Task: estimate the PET-OMat-S (machine-learned potential) result for AuGa (P-6m2).
Answer: lowest optical phonon at the zone centre (negative if imaginary) 97.34 cm⁻¹

Task: estimate the r2SCAN result for NaCdIrH6 (F-43m).
Answer: lowest optical phonon at the zone centre (negative if imaginary) 68.77 cm⁻¹

Q: What does r2SCAN give for monostrontium ruthenate (I4/mcm) (uniaxial [001] strain of +1%)?
A: The lowest optical phonon at the zone centre (negative if imaginary) is -60.24 cm⁻¹.

Q: What does r2SCAN give for TiIr5P (P4/mmm)?
A: The lowest optical phonon at the zone centre (negative if imaginary) is 104.9 cm⁻¹.

Task: estimate the Hartree-Fock result for MgHgZnSe3 (P3m1) ((11-20) plane strained biaxially by -3%, remaining dimensions unchanged).
Answer: lowest optical phonon at the zone centre (negative if imaginary) 34.36 cm⁻¹

Task: estimate the PBEsol result for AlNiF6 (R-3).
Answer: lowest optical phonon at the zone centre (negative if imaginary) 126.8 cm⁻¹

Q: What does PET-OMat-S (machine-learned potential) give for Nb8Cu (I4/mmm)?
A: The lowest optical phonon at the zone centre (negative if imaginary) is 108.0 cm⁻¹.

Q: What does PET-MAD-S 1.6 (machine-learned potential) give for NiCuIn4 (P4/mmm) (at 3 gigapascals)?
A: The lowest optical phonon at the zone centre (negative if imaginary) is 74.18 cm⁻¹.

Q: What does SevenNet-l3i5 (machine-learned potential) give for CdLaPt2Al2 (P-3m1)?
A: The lowest optical phonon at the zone centre (negative if imaginary) is 66.12 cm⁻¹.

Task: estimate the r2SCAN result for Ga2AlN3 (I-4m2) (uniaxial [110] strain of -0.8%).
Answer: lowest optical phonon at the zone centre (negative if imaginary) 178.7 cm⁻¹, mean lattice thermal conductivity at 300 K 125.6 W/(m K), lattice thermal conductivity across the c axis at 300 K 144.6 W/(m K) and mean lattice thermal conductivity at 300 K with a single isotope of each element 138.2 W/(m K)

Q: What does PBEsol give for Cd4MgSe2Te3 (R3m)?
A: The lowest optical phonon at the zone centre (negative if imaginary) is 21.53 cm⁻¹, the mean lattice thermal conductivity at 300 K is 3.643 W/(m K), the lattice thermal conductivity across the c axis at 300 K is 4.015 W/(m K) and the mean lattice thermal conductivity at 300 K with a single isotope of each element is 3.699 W/(m K).

Q: What does PET-OMAD-S (machine-learned potential) give for Ag5Sn (R32) (+1.2% (10-10) biaxial strain)?
A: The lowest optical phonon at the zone centre (negative if imaginary) is 66.18 cm⁻¹.

Q: What does SevenNet-l3i5 (machine-learned potential) give for PbIrF6 (R-3)?
A: The lowest optical phonon at the zone centre (negative if imaginary) is 69.25 cm⁻¹.

Task: estimate the HSE06 result for lithium superoxide (P2_1/c).
Answer: lowest optical phonon at the zone centre (negative if imaginary) 51.53 cm⁻¹

Q: What does r2SCAN give for chromium disilicide (Fddd) ((001) plane strained biaxially by +3%, remaining dimensions unchanged)?
A: The lowest optical phonon at the zone centre (negative if imaginary) is 171.1 cm⁻¹.

Task: estimate the r2SCAN+rVV10 result for Na2MoBr6 (R-3) (-4.5% uniaxial strain along [11-20], other dimensions held).
Answer: lowest optical phonon at the zone centre (negative if imaginary) 31.98 cm⁻¹

Task: estimate the HSE06 result for WIn2SbO8 (Cmmm).
Answer: lowest optical phonon at the zone centre (negative if imaginary) 105.4 cm⁻¹

Q: What does rVV10 give for TiMoReS6 (Cm) (at 3 GPa)?
A: The lowest optical phonon at the zone centre (negative if imaginary) is 113.5 cm⁻¹.

Q: What does PBEsol give for La2Au3Cu (Pmm2)?
A: The lowest optical phonon at the zone centre (negative if imaginary) is 46.90 cm⁻¹.

Q: What does PBEsol give for Ba4Cd2Sb3P (Cm)?
A: The lowest optical phonon at the zone centre (negative if imaginary) is 39.26 cm⁻¹.

Q: What does PBEsol give for Pb2HfO4 (P42/mbc)?
A: The lowest optical phonon at the zone centre (negative if imaginary) is 23.41 cm⁻¹, the mean electronic relative permittivity is 5.221, the long-wavelength refractive index (mean over directions) is 2.285 and the birefringence (extraordinary less ordinary index) is 0.044.

Task: estimate the PET-OMat-S (machine-learned potential) result for WPtAg (P4/nmm) (-1.2% (001) biaxial strain).
Answer: lowest optical phonon at the zone centre (negative if imaginary) 40.29 cm⁻¹

Task: estimate the EAM (force field) result for W2Cu (P-3m1).
Answer: lowest optical phonon at the zone centre (negative if imaginary) 122.9 cm⁻¹

Task: estimate the r2SCAN result for KHg2BSe2S2 (Pmn21).
Answer: lowest optical phonon at the zone centre (negative if imaginary) 12.16 cm⁻¹

Q: What does r2SCAN give for NiMoO3 (R-3) (-1% (0001) biaxial strain)?
A: The lowest optical phonon at the zone centre (negative if imaginary) is -198.7 cm⁻¹.

Q: What does PBEsol give for Ta2W2Ag (I4/mmm)?
A: The lowest optical phonon at the zone centre (negative if imaginary) is 97.22 cm⁻¹.

Task: estimate the r2SCAN result for anti-CdI2-type dititanium monoxide (+2% [1-100] uniaxial strain, lateral dimensions fixed).
Answer: lowest optical phonon at the zone centre (negative if imaginary) 159.7 cm⁻¹

Q: What does r2SCAN give for Ba3Lu4O9 (R32) (-1% (0001) biaxial strain)?
A: The lowest optical phonon at the zone centre (negative if imaginary) is 21.79 cm⁻¹, the mean electronic relative permittivity is 4.044, the long-wavelength refractive index (mean over directions) is 2.011 and the birefringence (extraordinary less ordinary index) is 0.052.

Q: What does PBEsol give for Ba2SrAs2 (P-3m1) (+0.75% biaxial strain in the (0001) plane)?
A: The lowest optical phonon at the zone centre (negative if imaginary) is 70.20 cm⁻¹.

Task: estimate the PBEsol result for CsCaSb (P4/nmm).
Answer: lowest optical phonon at the zone centre (negative if imaginary) 44.78 cm⁻¹, mean electronic relative permittivity 6.410, mean lattice thermal conductivity at 300 K 1.285 W/(m K), lattice thermal conductivity across the c axis at 300 K 1.558 W/(m K), lattice thermal conductivity along the c axis at 300 K 0.737 W/(m K) and mean lattice thermal conductivity at 300 K with a single isotope of each element 1.300 W/(m K)

Q: What does LDA give for cubic dimagnesium silicide (at 1.5 gigapascals)?
A: The lowest optical phonon at the zone centre (negative if imaginary) is 272.9 cm⁻¹.

Task: estimate the r2SCAN+D3(BJ) result for vanadium(V) sulfide (P2_1/m) (+0.5% (001) biaxial strain).
Answer: lowest optical phonon at the zone centre (negative if imaginary) 66.14 cm⁻¹